Task: estimate the TASK result for N_O near the a-SiO₂/a-InGaZnO₄ interface (a-InGaZnO₄ side, 1.3 Å from interface 1, local coordination 1 Ga + 2 In) (remark: one site in one model; the same calculation in HSE06 missed its lab check).
Answer: (0/-1) charge transition level above the a-InGaZnO₄ VBM 1.32 eV